Simulation summary

[DFT-PBEsol] FeNiBP (Pm), at 2 GPa: computed band gap = 0.00 eV
[DFT (LDA)] TaNb2ReS8 (P2/m): computed band gap = 0.00 eV
[DFT-PBEsol] InAlPSb (R3m), +1% biaxial strain in the (0001) plane (remark: doubtful: the gap is so narrow that the bands may be crossed or inverted): computed band gap = 0.05 eV
[HSE06@PBE] YAlSe3 (P63/mmc): computed band gap = 0.98 eV
[revTPSS] TiTaSiGe (Pmmm), -1% biaxial strain in the (010) plane: computed band gap = 0.00 eV
[DFT-PBEsol] 4H-SiC, +1% uniaxial strain along [0001], other dimensions held: computed band gap = 2.05 eV; vs lab value: unstrained SiC (4H, P63mc): band gap = 3.2 eV (298 K)
[HSE06@PBE] GeSi2O6 (C2), +1% uniaxial strain along [001]: computed band gap = 6.67 eV
[HSEsol] Cd5S3Se2 (R3m), +1% biaxial strain in the (0001) plane: computed band gap = 1.59 eV